DFT results

LiScHf2O6 in R3, on the lattice of LiScPb2O6 / DFT (PBEsol) / average distance from each atom to its closest neighbor: 2.080 Å / mean bond length between the Hf site and its 6 nearest neighbours: 2.116 Å
LuCo3CuC in P6/mmm, +1.6% uniaxial strain along [0001], other dimensions held / r2SCAN meta-GGA / average distance from each atom to its closest neighbor: 2.178 Å / shortest Lu nearest-neighbour distance: 2.796 Å / longest Lu–neighbour distance in the first coordination sphere: 3.361 Å
GeSeTe, sheet, +0.5% biaxial strain in its plane / r2SCAN meta-GGA / average distance from each atom to its closest neighbor: 2.661 Å / height difference Δz between the highest and lowest atoms: 3.243 Å / shortest Te nearest-neighbour distance: 2.808 Å / longest Te–neighbour distance in the first coordination sphere: 2.808 Å
hexagonal LiNaB<sub>2</sub>C<sub>2</sub> in P-6m2, no. 187, uniaxially strained by +3% along [0001], zero transverse strain / r2SCAN meta-GGA / average distance from each atom to its closest neighbor: 1.914 Å / shortest Li nearest-neighbour distance: 2.408 Å / longest Li–neighbour distance in the first coordination sphere: 2.417 Å